{"formula": "CuCdAlTe3", "sg": "Cm", "case": "holes", "xc": "HSE06+SOC", "highest power factor over relaxation time (with a coefficient of at least 100 microvolt per K, 300 K) [×10¹⁰ W/(m K² s)]": 4.7}
{"formula": "SrGeSe2", "sg": "Pmc21", "case": "mobile holes (h⁺)", "xc": "r2SCAN+SOC", "remark": "The undoped crystal's own electrons and holes change the coefficient by 10 μV/K or more up to 10¹⁸ per cm³ at 900 K, and the second set's often at heavier doping and lower temperature too. Those values hang on the gap, and on giving electrons and holes the same relaxation time. r2SCAN usually makes a gap too narrow. HSE06 gives these bands a gap of 1.07 eV", "highest power factor over relaxation time (with a coefficient of at least 100 microvolt per K, 300 K) [×10¹⁰ W/(m K² s)]": 9.9}